Relaxed structures from a DFT study of P on As's site at the Ga core of the 90° Shockley partial in GaAs (F-43m)

They can include metastable forms and reference structures, such as a clean host or a free molecule. Learned potentials proposed many of the starting structures, and made any amorphous part.

The defect in the dipole's cell (As287Ga288P, charge +2), relaxed in r2SCAN:
576
Lattice="19.6274 -19.6999 0.0151 21.968 19.6999 -0.0305 0 0 16.0337" pbc="T T T"
As 20.438 -16.825 0.019
Ga 22.725 -15.99 0.022
As 15.679 -13.535 0.015
As 22.621 -13.536 0.013
Ga 18 -12.713 0.016
Ga 24.898 -12.67 0.004
As 10.979 -10.259 0.025
As 17.968 -10.253 0.009
Ga 20.286 -9.437 0.006
As 20.323 -6.977 0.001
Ga 29.504 -6.196 0.013
Ga 8.613 -6.109 0.022
As 29.563 -3.74 0.006
As 8.539 -3.637 0.028
Ga 3.82 -2.867 0.024
Ga 1.119 0.418 0.031
Ga 14.405 0.655 -0.005
As 35.447 2.824 0.005
Ga 37.759 3.708 -0.007
As 30.6 6.102 0.031
As 16.686 6.179 -0.01
As 23.582 6.168 -0.009
Ga 18.995 6.984 -0.013
Ga 25.915 6.981 -0.001
Ga 32.938 6.95 0.002
As 12.133 9.416 -0.017
As 19.015 9.43 -0.004
As 25.952 9.443 -0.002
Ga 14.429 10.209 0.019
Ga 21.317 10.261 -0.009
Ga 28.28 10.266 0.013
As 21.282 12.716 -0.01
As 28.261 12.736 -0.001
Ga 16.69 13.464 -0.012
Ga 23.587 13.542 -0.01
As 23.482 15.998 -0.016
Ga 18.854 16.797 -0.018
As 3.47 -0.415 0.097
Ga 8.015 0.439 0.094
Ga 30.587 3.617 0.083
As 14.405 12.646 0.064
Ga 31.874 -3.015 0.212
As 32.434 -0.627 0.724
As 34.727 -0.618 1.743
Ga 11.055 0.669 1.787
As 12.22 -3.604 1.885
As 28.792 -0.474 1.942
Ga 24.329 0.43 1.922
As 10.887 3.055 1.932
Ga 8.691 7.021 1.945
As 16.986 -16.818 2.016
Ga 19.289 -15.985 2.022
As 19.17 -13.534 2.017
As 26.04 -13.496 1.994
Ga 14.47 -12.752 2.02
Ga 21.473 -12.713 2.015
As 14.465 -10.269 2.014
As 21.437 -10.259 2.007
As 28.304 -10.251 1.983
Ga 30.612 -9.501 1.996
Ga 9.813 -9.406 2.034
Ga 16.799 -9.444 2.016
Ga 23.737 -9.429 2.006
As 30.605 -7.077 2.002
As 16.84 -6.974 2.017
As 23.767 -6.978 2
As 9.821 -6.912 2.025
Ga 19.177 -6.161 2.006
Ga 26.072 -6.17 1.996
Ga 12.168 -6.093 1.958
As 5.038 -3.665 2.035
As 19.305 -3.698 2.006
As 26.166 -3.714 1.99
Ga 35.109 -3.037 2.007
Ga 14.64 -2.878 1.963
Ga 21.644 -2.86 1.991
Ga 28.47 -2.93 2.006
As 15.074 -0.424 2.026
As 21.97 -0.412 1.972
Ga 17.446 0.425 1.986
Ga 39.28 0.43 1.975
As 4.249 2.877 2.008
As 17.68 2.874 1.982
As 24.632 2.875 1.978
Ga 34.157 3.569 2.01
Ga 20.007 3.703 1.982
Ga 27.009 3.671 1.992
Ga 6.495 3.769 1.976
Ga 13.199 3.79 2.017
As 27.085 6.138 1.997
As 34.1 6.069 1.998
As 13.25 6.215 1.99
As 20.117 6.155 1.993
Ga 29.435 6.938 2.041
Ga 15.56 6.977 2.004
Ga 22.433 6.989 1.994
As 15.573 9.412 2.019
As 22.471 9.446 1.997
As 29.459 9.426 2.017
Ga 17.866 10.236 2.002
Ga 24.788 10.272 2
As 17.831 12.683 2.003
As 24.766 12.734 1.997
Ga 20.118 13.52 1.995
Ga 27.086 13.57 2.005
As 20.01 15.974 1.985
Ga 22.29 16.814 1.985
As 21.969 19.271 1.992
Ga 32.891 -6.3 2.11
Ga 7.357 -2.788 2.068
Ga 4.673 0.433 2.077
As 31.709 2.77 2.136
As 32.856 -3.871 2.236
As 7.084 -0.326 2.219
Ga 31.036 0.396 2.451
As 11.74 -0.421 3.831
Ga 11.136 -2.84 3.95
As 38.084 -0.432 3.918
Ga 27.646 0.406 3.895
Ga 35.699 0.413 3.881
As 20.445 -16.825 4.023
Ga 22.733 -15.991 4.03
As 15.676 -13.546 4.02
As 22.617 -13.542 4.019
Ga 17.998 -12.723 4.019
Ga 24.902 -12.714 4.016
As 10.979 -10.27 4.031
As 17.97 -10.263 4.014
As 24.862 -10.27 4.007
Ga 27.155 -9.472 3.995
Ga 13.303 -9.404 4.012
Ga 20.288 -9.444 4.011
As 20.326 -6.985 4.005
As 27.157 -7.04 3.998
As 13.321 -6.913 3.996
Ga 29.467 -6.33 4.005
Ga 22.639 -6.154 4.001
Ga 15.675 -6.122 4.013
Ga 8.663 -6.031 4.039
As 29.461 -3.917 3.994
As 36.241 -3.768 4.03
As 22.759 -3.699 3.993
As 15.766 -3.645 4.017
As 8.671 -3.518 4.049
Ga 3.792 -2.876 4.027
Ga 18.151 -2.859 3.999
Ga 25.074 -2.874 3.989
As 3.463 -0.419 4.026
As 18.469 -0.408 4.032
As 25.346 -0.421 3.961
Ga 1.138 0.422 3.999
Ga 20.843 0.426 3.987
As 28.146 2.829 4.019
As 14.283 2.895 3.988
As 21.134 2.873 3.984
As 35.419 2.855 3.998
As 7.551 3.007 4.019
Ga 16.591 3.704 4
Ga 23.476 3.705 3.981
Ga 37.757 3.696 3.982
Ga 9.798 3.877 4.01
As 16.675 6.149 4.006
As 23.588 6.164 3.993
As 9.828 6.285 3.962
Ga 32.939 6.936 4.011
Ga 12.132 7.026 4.001
Ga 18.981 6.969 3.999
Ga 25.922 6.985 3.997
As 12.129 9.449 4.002
As 19.01 9.417 4.002
As 25.965 9.454 4
Ga 14.438 10.2 4.033
Ga 21.31 10.253 4.002
Ga 28.297 10.291 4.013
As 21.275 12.707 3.999
As 28.299 12.776 4.006
Ga 16.691 13.482 4.015
Ga 23.577 13.533 3.998
As 23.464 15.987 3.991
Ga 18.857 16.817 3.982
Ga 14.031 0.457 4.06
Ga 30.57 3.608 4.131
As 30.594 6.094 4.073
As 14.424 12.626 4.074
Ga 31.671 -3.043 4.239
Ga 8.062 0.625 4.339
As 31.156 -0.639 4.768
Ga 10.268 0.625 5.452
As 28.851 -0.622 5.754
As 34.785 -0.481 5.929
Ga 39.26 0.418 5.933
As 10.927 2.95 5.938
As 16.964 -16.827 6.02
Ga 19.275 -15.999 6.026
As 19.161 -13.544 6.025
As 26.034 -13.494 6.037
Ga 14.508 -12.709 6.024
Ga 21.466 -12.723 6.025
As 21.43 -10.268 6.017
As 14.483 -10.24 6.013
As 28.301 -10.237 6.007
Ga 30.607 -9.477 6.025
Ga 9.814 -9.407 6.036
Ga 16.813 -9.43 6.014
Ga 23.729 -9.441 6.01
As 16.851 -6.966 6.003
As 23.754 -6.992 6.007
As 30.604 -7.049 6.032
As 9.823 -6.914 6.04
Ga 19.184 -6.155 6.004
Ga 26.058 -6.2 6.004
Ga 12.168 -6.076 6.021
As 26.127 -3.755 6.001
As 4.997 -3.704 6.026
As 19.309 -3.696 5.992
As 12.221 -3.584 6.031
Ga 28.426 -3.025 5.979
Ga 21.647 -2.862 5.993
Ga 35.084 -2.944 6.017
Ga 7.295 -2.817 6.041
Ga 14.628 -2.795 6.047
As 21.965 -0.414 5.985
Ga 24.293 0.441 5.977
As 4.222 2.878 6.03
As 17.691 2.866 6.003
As 24.608 2.884 5.995
Ga 13.212 3.748 5.998
Ga 20.012 3.694 5.993
Ga 26.97 3.698 5.993
Ga 34.237 3.685 6.04
Ga 6.474 3.769 6.047
As 20.119 6.15 6
As 34.154 6.148 6.014
As 13.252 6.184 5.991
As 27.072 6.158 6.009
Ga 8.688 7.034 5.987
Ga 15.554 6.972 6.015
Ga 22.433 6.979 5.998
Ga 29.418 6.966 6.049
As 15.574 9.409 6.034
As 22.468 9.435 6.003
As 29.453 9.443 6.025
Ga 17.871 10.226 6.007
Ga 24.784 10.255 6.005
As 17.843 12.67 6.007
As 24.751 12.714 6.002
Ga 20.121 13.531 6.002
Ga 27.065 13.54 6.005
As 20.012 15.988 5.991
Ga 22.295 16.826 5.995
As 21.99 19.286 5.973
Ga 32.9 -6.287 6.088
As 6.744 -0.404 6.126
Ga 4.463 0.418 6.075
Ga 17.317 0.425 6.052
As 32.871 -3.855 6.169
As 14.921 -0.339 6.175
As 31.909 2.821 6.15
Ga 32.556 0.441 6.458
As 10.169 -0.394 7.71
Ga 10.806 -2.786 7.936
As 25.501 -0.418 7.918
Ga 27.898 0.42 7.886
Ga 35.94 0.389 7.886
As 20.429 -16.827 8.037
Ga 22.715 -15.992 8.043
As 15.681 -13.536 8.032
As 22.618 -13.536 8.032
Ga 18.001 -12.715 8.031
Ga 24.894 -12.67 8.027
As 10.979 -10.259 8.043
As 17.969 -10.254 8.022
As 24.874 -10.229 8.019
Ga 13.311 -9.425 8.022
Ga 20.287 -9.436 8.02
Ga 27.174 -9.422 8.01
As 20.323 -6.977 8.012
As 27.198 -6.978 8.014
As 13.352 -6.948 8.002
Ga 22.64 -6.15 8.01
Ga 29.505 -6.195 8.029
Ga 8.591 -6.127 8.043
Ga 15.7 -6.149 8.01
As 36.234 -3.793 8.005
As 15.827 -3.689 7.998
As 22.761 -3.69 8.001
As 29.564 -3.739 8.023
Ga 3.81 -2.867 8.043
Ga 18.188 -2.871 8.002
Ga 25.082 -2.859 7.997
As 18.535 -0.426 7.986
As 38.24 -0.437 7.973
Ga 20.856 0.427 7.978
As 35.449 2.823 8.023
As 7.619 2.885 8.018
As 21.136 2.874 8.001
As 28.181 2.858 7.975
As 14.357 3.006 8.005
Ga 23.47 3.712 8
Ga 37.761 3.707 8.01
Ga 9.852 3.793 7.96
Ga 16.64 3.764 8.006
As 30.6 6.102 8.047
As 9.833 6.222 7.971
As 16.71 6.194 8.014
As 23.579 6.165 8.008
Ga 12.129 6.999 7.993
Ga 19.006 6.999 8.007
Ga 25.911 6.976 8.015
Ga 32.938 6.951 8.019
As 12.131 9.424 8
As 19.024 9.442 8.014
As 25.946 9.436 8.015
Ga 14.429 10.214 8.038
Ga 21.323 10.268 8.008
Ga 28.272 10.255 8.03
As 21.283 12.721 8.007
As 28.244 12.72 8.017
Ga 16.692 13.467 8.005
Ga 23.586 13.543 8.008
As 23.476 15.998 8.001
Ga 18.857 16.799 8
As 8.5 -3.667 8.05
As 3.454 -0.416 8.119
Ga 1.11 0.416 8.052
Ga 7.882 0.406 8.117
Ga 30.586 3.617 8.099
As 14.406 12.65 8.081
Ga 31.876 -3.014 8.229
Ga 13.871 0.628 8.262
As 32.435 -0.626 8.74
Ga 11.641 0.63 9.34
As 34.729 -0.617 9.76
As 12.237 -3.561 9.886
Ga 24.337 0.431 9.931
As 10.965 2.946 9.938
As 16.985 -16.819 10.035
Ga 19.287 -15.986 10.042
As 19.169 -13.534 10.035
As 26.039 -13.499 10.014
Ga 14.471 -12.752 10.037
Ga 21.471 -12.712 10.033
As 14.466 -10.268 10.03
As 21.436 -10.257 10.024
As 28.301 -10.247 10.007
Ga 30.609 -9.496 10.013
Ga 16.801 -9.445 10.028
Ga 23.735 -9.426 10.024
As 30.605 -7.072 10.02
As 16.843 -6.977 10.023
As 23.765 -6.974 10.016
As 9.829 -6.902 10.039
Ga 19.179 -6.161 10.018
Ga 26.069 -6.164 10.013
Ga 12.174 -6.053 9.971
As 19.31 -3.699 10.012
As 26.163 -3.709 10.006
Ga 35.11 -3.036 10.024
Ga 21.647 -2.859 10.003
Ga 28.469 -2.929 10.022
Ga 14.678 -2.817 9.979
As 28.787 -0.473 9.956
As 15.223 -0.407 10.016
As 21.986 -0.411 9.97
Ga 17.509 0.42 10.011
Ga 39.285 0.43 10
As 4.237 2.874 10.031
As 17.711 2.874 10.008
As 24.634 2.877 9.993
Ga 34.157 3.569 10.027
Ga 20.019 3.706 10.008
Ga 27.009 3.672 10.008
Ga 6.484 3.763 9.992
Ga 13.203 3.841 9.971
As 27.087 6.14 10.014
As 34.1 6.069 10.014
As 20.128 6.158 10.01
As 13.268 6.253 10.012
Ga 8.691 7.025 9.967
Ga 15.573 6.998 10.015
Ga 22.438 6.992 10.013
As 15.582 9.429 10.036
As 22.473 9.448 10.015
As 29.462 9.429 10.034
Ga 17.874 10.247 10.019
Ga 24.789 10.272 10.018
As 17.836 12.692 10.021
As 24.763 12.732 10.015
Ga 20.122 13.526 10.013
Ga 27.08 13.566 10.024
As 20.012 15.979 10.005
Ga 22.293 16.817 10.006
As 21.977 19.274 10.023
Ga 9.816 -9.397 10.05
Ga 32.891 -6.298 10.128
As 5.027 -3.672 10.053
Ga 7.343 -2.796 10.096
Ga 4.647 0.428 10.11
Ga 29.436 6.941 10.058
As 31.707 2.771 10.152
As 32.857 -3.869 10.254
As 7.033 -0.341 10.263
Ga 31.033 0.397 10.465
As 11.765 -0.338 11.675
Ga 11.179 -2.741 11.943
As 38.083 -0.431 11.938
Ga 27.645 0.408 11.912
Ga 35.698 0.413 11.899
As 20.443 -16.825 12.046
Ga 22.73 -15.991 12.049
As 15.676 -13.546 12.037
As 22.616 -13.542 12.039
Ga 17.997 -12.722 12.036
Ga 24.901 -12.712 12.03
As 10.98 -10.267 12.047
As 17.969 -10.262 12.03
As 24.861 -10.268 12.025
Ga 27.153 -9.466 12.012
Ga 13.303 -9.398 12.025
Ga 20.287 -9.442 12.028
As 20.325 -6.983 12.021
As 27.155 -7.035 12.017
As 13.324 -6.905 12.003
Ga 29.465 -6.328 12.023
Ga 22.637 -6.151 12.018
Ga 15.684 -6.136 12.022
Ga 8.675 -6.013 12.048
As 29.459 -3.915 12.011
As 36.241 -3.767 12.048
As 15.791 -3.669 12.014
As 22.758 -3.695 12.009
Ga 3.796 -2.877 12.049
Ga 18.174 -2.868 12.016
Ga 25.073 -2.869 12.007
As 18.574 -0.425 12.024
As 25.344 -0.417 11.979
Ga 1.148 0.423 12.038
Ga 14.067 0.425 11.968
Ga 20.911 0.426 12.007
As 28.147 2.83 12.036
As 14.277 2.884 11.957
As 21.154 2.877 12.007
As 35.418 2.855 12.015
As 7.579 3.008 12.023
Ga 16.577 3.702 12
Ga 23.489 3.71 12.003
Ga 37.756 3.696 12.001
Ga 9.855 3.829 11.968
As 16.681 6.149 12.015
As 23.596 6.169 12.011
As 9.842 6.251 11.963
Ga 32.94 6.938 12.028
Ga 12.128 7.039 12.007
Ga 18.984 6.97 12.011
Ga 25.928 6.99 12.015
As 19.013 9.419 12.018
As 12.127 9.459 12.02
As 25.971 9.459 12.018
Ga 14.438 10.203 12.047
Ga 21.312 10.255 12.019
Ga 28.302 10.298 12.029
As 21.277 12.709 12.017
As 28.309 12.784 12.021
Ga 16.692 13.484 12.033
Ga 23.579 13.534 12.017
As 23.466 15.989 12.012
Ga 18.857 16.818 12.001
As 8.705 -3.5 12.055
As 3.479 -0.418 12.078
Ga 30.57 3.61 12.147
As 30.595 6.096 12.09
As 14.424 12.629 12.091
Ga 31.669 -3.041 12.256
Ga 8.072 0.626 12.34
As 31.153 -0.638 12.784
Ga 10.349 0.752 13.319
As 28.849 -0.621 13.772
As 34.78 -0.482 13.945
P 10.91 2.993 13.903
Ga 13.128 3.731 13.909
As 16.964 -16.826 14.039
Ga 19.275 -15.997 14.046
As 19.16 -13.542 14.044
As 26.041 -13.492 14.048
Ga 14.507 -12.708 14.04
Ga 21.465 -12.721 14.042
As 21.428 -10.266 14.035
As 14.483 -10.239 14.026
As 28.304 -10.244 14.017
Ga 30.607 -9.475 14.043
Ga 16.814 -9.433 14.032
Ga 23.727 -9.439 14.027
As 16.853 -6.971 14.021
As 23.752 -6.99 14.024
As 9.83 -6.907 14.05
Ga 19.186 -6.16 14.025
Ga 26.056 -6.197 14.022
Ga 12.173 -6.068 14.027
As 26.125 -3.752 14.019
As 5.016 -3.696 14.043
As 19.317 -3.701 14.015
As 12.228 -3.571 14.026
Ga 28.425 -3.024 13.997
Ga 14.65 -2.876 14.047
Ga 21.655 -2.862 14.017
Ga 35.082 -2.945 14.034
Ga 7.328 -2.826 14.043
As 15.077 -0.425 14.013
As 21.985 -0.415 14.022
Ga 17.455 0.425 14.015
Ga 24.307 0.442 14.007
Ga 39.256 0.419 13.953
As 4.239 2.881 14.043
As 17.693 2.873 14.006
As 24.617 2.886 14.017
Ga 20.02 3.701 14.009
Ga 26.976 3.701 14.013
Ga 6.489 3.772 14.039
As 34.154 6.148 14.031
As 13.243 6.17 13.993
As 20.122 6.154 14.016
As 27.076 6.161 14.027
Ga 8.697 7.024 13.977
Ga 15.547 6.963 14.014
Ga 22.438 6.983 14.015
As 15.569 9.401 14.047
As 22.471 9.439 14.02
As 29.457 9.448 14.042
Ga 17.867 10.221 14.022
Ga 24.788 10.261 14.022
As 17.841 12.665 14.024
As 24.759 12.72 14.019
Ga 20.12 13.528 14.019
Ga 27.076 13.547 14.02
As 20.012 15.985 14.009
Ga 22.294 16.824 14.014
As 21.985 19.284 13.996
Ga 9.817 -9.402 14.051
As 30.603 -7.048 14.051
Ga 32.899 -6.287 14.105
Ga 4.522 0.426 14.114
Ga 34.236 3.686 14.057
Ga 29.421 6.97 14.066
As 32.869 -3.855 14.186
As 6.832 -0.405 14.173
As 31.908 2.822 14.167
Ga 32.553 0.441 14.475
As 10.468 -0.313 15.715
As 25.506 -0.419 15.947
Ga 27.902 0.42 15.908
Ga 35.934 0.389 15.901
Ga 9.862 3.798 15.866
As 24.875 -10.229 16.033
Ga 13.312 -9.429 16.036
Ga 27.176 -9.426 16.02
As 13.35 -6.951 16.013
As 27.199 -6.982 16.028
Ga 15.701 -6.165 16.032
Ga 22.64 -6.152 16.03
As 36.231 -3.796 16.021
As 15.833 -3.702 16.025
As 22.763 -3.691 16.025
Ga 18.195 -2.88 16.024
Ga 25.084 -2.86 16.019
Ga 10.863 -2.774 15.966
As 18.531 -0.431 16.021
As 38.231 -0.439 15.988
Ga 20.861 0.427 16.011
As 7.637 2.896 16.019
As 21.136 2.874 16.017
As 28.184 2.858 15.994
As 14.257 3.03 15.982
Ga 16.617 3.747 16.004
Ga 23.474 3.715 16.018
As 9.837 6.221 15.972
Ga 12.132 6.991 15.997
